DFT results

| Formula | Case | Method | min ∠F-Mo-F [°] | Largest F–Mo–F bond angle [°] |
|---|---|---|---|---|
| gaseous MoF3Cl2⁺ | singlet, cation of: dichlorotrifluoromolybdenum | ωB97X-D3(BJ) | 85 | 170 |